## gallium mononitride, V_N-B_Ga, defect charge of +1
DFT (r2SCAN) results
remark: such values missed their lab check
N 1s ΔBE (initial state, defective minus perfect crystal, 3-atom average at 2.0 Å from the defect center): 0.85 eV
N 1s ΔBE (initial state, defective minus perfect crystal, 3-atom average at 3.3 Å from the defect center): 0.46 eV
N 1s ΔBE (initial state, defective minus perfect crystal, 2-atom average at 3.4 Å from the defect center): 0.45 eV
initial-state N 1s BE shift vs. pristine bulk (one atom, 4.0 Å from defect center): 0.27 eV

## beta-trisilicon tetranitride (P6_3/m), Ge_Si-C_N, net charge +1, on the nitrogen lattice site with 3 N–Si bonds of 1.73 Å
DFT (r2SCAN) results
remark: such values missed their lab check
initial-state N 1s BE shift vs. pristine bulk (one atom, 3.5 Å from defect center): 0.38 eV
initial-state N 1s BE shift vs. pristine bulk (one atom, 3.7 Å from defect center): 0.39 eV
initial-state N 1s BE shift vs. pristine bulk (one atom, 4.3 Å from defect center): 0.72 eV
initial-state N 1s BE shift vs. pristine bulk (one atom, 4.8 Å from defect center): 0.74 eV
initial-state N 1s BE shift vs. pristine bulk (one atom, 5.0 Å from defect center): 0.73 eV

## sinoite (disilicon dinitride oxide), N_O-N_O, defect charge of 0
DFT (r2SCAN) results
remark: such values missed their lab check
initial-state N 1s BE shift vs. pristine bulk (one atom, 0.2 Å from defect center): 0.86 eV
initial-state N 1s BE shift vs. pristine bulk (one atom, 1.4 Å from defect center): 1.04 eV
N 1s ΔBE (initial state, defective minus perfect crystal, 2-atom average at 2.5 Å from the defect center): -0.62 eV
N 1s ΔBE (initial state, defective minus perfect crystal, 2-atom average at 2.8 Å from the defect center): -0.17 eV
N 1s ΔBE (initial state, defective minus perfect crystal, 2-atom average at 3.2 Å from the defect center): 0.26 eV
N 1s ΔBE (initial state, defective minus perfect crystal, 2-atom average at 3.7 Å from the defect center): -0.02 eV

## aluminium nitride, Hg_Al defect, defect charge of -1
DFT (r2SCAN) results
remark: such values missed their lab check
mean N 1s BE shift vs. defect-free bulk in the initial-state approximation (3 atoms 2.2 Å from the defect centre, lower-valued of 2 groups at this distance): -0.85 eV
initial-state N 1s core-level binding energy shift relative to the pristine crystal for an atom 2.2 Å from the defect center (higher value of 2 inequivalent site types at that distance): -0.59 eV
initial-state N 1s BE shift vs. pristine bulk (one atom, 3.2 Å from defect center): -0.36 eV